- AuAg2In3 (No. 38), under uniaxial strain of +2% in the [100] direction, other dimensions fixed: SevenNet-0 (machine-learned potential) strain energy 2.668 meV/atom, stress along the uniaxial loading direction (positive for tension) 1.921 GPa
- lonsdaleite silicon, biaxially strained by -2.25% in the (0001) plane, cell otherwise fixed: DFT-PBEsol strain energy 16.09 meV/atom, mean in-plane stress (negative in compression) -5.906 GPa
- rock-salt SiC (Fm-3m), +3% biaxial strain in the (001) plane: PET-MAD-S 1.6 (machine-learned potential) strain energy 20.34 meV/atom, mean in-plane stress (negative in compression) 12.33 GPa
- In2Ga3AlN6 (No. 8), +2.4% (100) biaxial strain: GFN1-xTB (tight binding) strain energy 6.942 meV/atom, mean in-plane stress (negative in compression) 3.218 GPa
- Ta3NbO10 (Pm), -0.5% uniaxial strain along [010]: MACE-MPA-0 (machine-learned potential) (remark: doubtful) strain energy 0.705 meV/atom, stress along the uniaxial loading direction (positive for tension) -3.163 GPa
- low quartz (silica), -2.4% (0001) biaxial strain: DFT-PBEsol strain energy 4.667 meV/atom, mean in-plane stress (negative in compression) -2.067 GPa
- Hf3NbN4 (No. 166), -3% (0001) biaxial strain: PET-OMAD-S (machine-learned potential) strain energy 24.62 meV/atom, mean in-plane stress (negative in compression) -11.58 GPa
- zinc-blende GaAs (F-43m), +2% biaxial strain in the (110) plane: GFN1-xTB (tight binding) strain energy 6.509 meV/atom, mean in-plane stress (negative in compression) 2.128 GPa
- TiO2-II (Pbcn), +0.8% uniaxial strain along [001]: Buckingham (force field) strain energy 0.540 meV/atom, stress along the uniaxial loading direction (positive for tension) 2.176 GPa
- LiAg3Cl2Br2 (P4mm), +2% uniaxial strain along [100]: DFT-PBE strain energy 0.666 meV/atom, stress along the uniaxial loading direction (positive for tension) 0.490 GPa
- LaAlSi (No. 109), -2.4% (001) biaxial strain: DFT (LDA) strain energy 13.92 meV/atom, mean in-plane stress (negative in compression) -4.458 GPa
- HfCl4 (P2/c), -3% uniaxial strain along [001]: PBE+D3(BJ) strain energy 2.954 meV/atom, stress along the uniaxial loading direction (positive for tension) -1.043 GPa